Calculated properties

According to DD-RSH-CAM, O vacancy in Sb2O3 [Pccn] (site 4c at 0.25 0.25 0.02) (remark: further charges may be stable) has an E(0/2+) - E_VBM of 2.50 eV and an E_CBM - E(0/2+) of 1.35 eV.
At the r2SCAN+rVV10 with HSE06 band edges level, Nb(Mo) in 2H-molybdenum(IV) selenide [P6_3/mmc, hexagonal] (under the most favorable growth conditions for the defect) (remark: The perfect crystal gains by a distortion that a defect or a carrier set off in another calculation, so it is probably unstable at 0 K, and these numbers are for the undistorted form) shows a ΔEf(q = 0) with the Fermi energy at the VBM of 0.42 eV and a ΔEf(q = -1) with the Fermi energy at the VBM of 0.51 eV.
At the r2SCAN+rVV10 level, a BaAg2VSe3S(01-1) slab [P1, triclinic] (a half layer of Ba termination above Se) shows an average surface formation energy of 0.53 J/m^2 and an average of the principal surface stresses (mean of both faces, tension positive) of 0.3 N/m.
According to r2SCAN, an Al4C2SeS(101) slab [I-4, tetragonal] (a half layer of Se termination above Al) has a work function φ of 5.1 eV.
According to HSE06, Vac(Hf) in 1T-hafnium(IV) sulfide [P-3m1, trigonal] has an E(0/2+) - E_VBM of 0.53 eV, an E_CBM - E(0/2+) of 1.35 eV, an E(2−/0) - E_VBM of 1.05 eV, an E_CBM - E(2−/0) of 0.83 eV, an E(4−/2−) - E_VBM of 1.50 eV and an E_CBM - E(4−/2−) of 0.38 eV.
According to r2SCAN with HSE06 band edges, Ga(Zr) in polar orthorhombic zirconium(IV) oxide (under the most favorable growth conditions for the defect) (remark: further charges may be stable) has a ΔEf(q = +1) with the Fermi energy at the VBM of 1.36 eV, a ΔEf(q = 0) with the Fermi energy at the VBM of 2.59 eV and a ΔEf(q = -1) with the Fermi energy at the VBM of 3.55 eV.
At the HSE06 level, the (N(O) + Ta(Hf)) complex in monoclinic hafnium(IV) oxide (remark: the host may rearrange around N_O–Ta_Hf(+5)) shows an E(3+/5+) - E_VBM of 0.90 eV and an E_CBM - E(3+/5+) of 4.79 eV.
At the r2SCAN+rVV10 level, a Ba4CaS5(10-14) slab [R-3m, rhombohedral] (S termination above Ba, S and Ba, from the bulk band edges) shows an E_vac − E_VBM of 5.4 eV.
According to r2SCAN+rVV10 with HSE06 band edges, Sn(Bi) in Bi4Se3S3 [Pmc2_1, orthorhombic] (2a position with (x, y, z) = (0, 0.09, 0)) (remark: further charges may be stable) has a free-to-bound emission linewidth at 300 K (electron capture in charge state 0) of 0.30 eV.
According to r2SCAN, the dilute limit of Sn doping in La3In4Ge [I4/mcm, tetragonal] (remark: it replaces Ge) has an enthalpy of solution at saturation of -0.12 eV and a change in volume on solute incorporation of 8.1 Å³ per solute atom.
According to HSE06, Zr on Sc's site in YSc5N6 [C2/m] (site 4h at 0 0.17 0.5) (remark: further charges may be stable) has an E(0/+) - E_VBM of 0.95 eV and an E_CBM - E(0/+) of 0.00 eV.
At the r2SCAN with HSE06 band edges level, Co(Si) in Ba5Si2N6 [P2_12_12_1, orthorhombic] (4a position with (x, y, z) = (0.19, 0.63, 0.81)) (remark: further charges may be stable) shows an E(+/2+) - E_VBM of 0.55 eV, an E_CBM - E(+/2+) of 1.92 eV, an E(0/+) - E_VBM of 1.22 eV, an E_CBM - E(0/+) of 1.25 eV, an E(−/0) - E_VBM of 1.55 eV and an E_CBM - E(−/0) of 0.93 eV.